Calculated properties

PBEsol gives TaZr$_3$C$_2$N$_2$ in No. 65 (remark: without LO-TO splitting) a maximum zone-center phonon frequency (no LO-TO splitting) of 643 cm⁻¹.
HSE06 predicts that BaIrSnO$_6$ in No. 149 (remark: not the ground state) has a ΔH$_f$ of -1.49 eV/atom.
HSEsol+SOC predicts that Cd$_2$HgZn$_3$S$_6$ in No. 156 (+2% biaxial strain in the (10-10) plane) has a theoretical electronic band gap of 1.56 eV.
r2SCAN+rVV10 gives ordered PbSe$_{0.6}$Te$_{0.4}$ in No. 71 (at 1 GPa) a theoretical direct band gap of 0.529 eV.
r2SCAN+rVV10 gives Mo$_4$Se$_3$ in No. 166 a density of states N(E) averaged over approximately E$_F$ ± 0.2 eV of 0.506 states/eV per atom.
SevenNet-0 (machine-learned potential) gives ZrNbN$_2$ in No. 123 (+1.12% shear strain between [110] and [001]) (remark: without LO-TO splitting) a maximum zone-center phonon frequency (no LO-TO splitting) of 369 cm⁻¹.
sX-LDA predicts that dibismuth tritelluride in No. 160 has a theoretical electronic band gap of 0.51 eV. As measured, Bi2Te3 (rhombohedral) has a band gap of 0.15 eV (approximate).
evGW0@PBEsol gives Ba$_2$CaSeO$_6$ in No. 225 a theoretical direct band gap of 4.814 eV.